Calculated properties

| Formula | Method | Remark | Result |
|---|---|---|---|
| P63/mmc AuSn(10-10) on P63/mmc WS2(0001) | r2SCAN+rVV10 | this method failed a lab check: work of separation | work of separation 0.354 J/m² |
| hexagonal MgTe (10-10)/orthorhombic RuSb2 (010) junction | r2SCAN+rVV10 | - | work of separation 0.533 J/m²; shortest distance across 2.80 Å; interface dipole -0.00368 eV |
| rock-salt LiF (100)/cubic GaP (100) junction | r2SCAN+rVV10 | - | work of separation 0.388 J/m²; shortest distance across 2.19 Å; interface dipole -1.46 eV |
| trigonal SnSe2 (0001)/orthorhombic BaI2 (001) junction | r2SCAN+rVV10 | - | work of separation 0.239 J/m²; shortest distance across 3.50 Å; interface dipole 0.00510 eV |
| P42/mnm SnO2(100) on P42/nmc ZrO2(001) | r2SCAN+rVV10 | - | work of separation 1.94 J/m²; shortest distance across 2.00 Å; interface dipole 0.675 eV |
| trigonal MgBr2 (0001)/TiO2 (110) (P4_2/mnm) junction | r2SCAN+rVV10 | - | work of separation 0.226 J/m²; shortest distance across 3.09 Å; interface dipole -0.0242 eV |
| P63/mmc Na3Sb(0001) on R-3m CaCN2(01-12) | r2SCAN+rVV10 | - | work of separation 0.393 J/m²; shortest distance across 2.32 Å; interface dipole -0.199 eV |
| rhombohedral PdCoO2 (0001)/fcc Rh (111) junction, lattice match 2 | r2SCAN+rVV10 | - | work of separation 5.06 J/m²; shortest distance across 2.73 Å; contact potential -0.348 eV |
| rhombohedral Y2C (0001)/orthorhombic Zr2Se (010) junction | r2SCAN+rVV10 | - | work of separation 2.22 J/m²; shortest distance across 2.95 Å; contact potential 0.250 eV |
| fcc Pt (100)/rock-salt MgO (100) junction, lattice match 2 | r2SCAN+rVV10 | this method failed a lab check: work of separation | work of separation 1.12 J/m² |
| cubic CaS (100)/rock-salt LiF (100) junction | r2SCAN+rVV10 | - | work of separation 0.378 J/m²; shortest distance across 2.58 Å; interface dipole 1.17 eV |
| I4/mmm In(101) on P63mc CdSe(0001)A | r2SCAN+rVV10 | this method failed a lab check: work of separation | work of separation 0.536 J/m² |